DFT results

Formula & Space group & System & Functional & Remark & Result \\
\hline
C$_{10}$H$_{5}$ClF$_{2}$P$_{2}$OS & P$\bar{1}$ & - & DFT-LDA & doubtful & direction-averaged hole mass m$_{h}$ (harmonic mean) 3.057 m0 \\
stannite-type InMn$_{2}$CuSe$_{4}$ & - & -1% uniaxial strain along [110] & r2SCAN+rVV10 & - & direction-averaged hole mass m$_{h}$ (harmonic mean) 1.107 m0; largest atomic spin magnetic moment 4.326 Bohr magnetons; strain-induced change in total energy 0.391 meV per atom; longitudinal stress in uniaxial tension (+) or compression (−) -0.510 GPa \\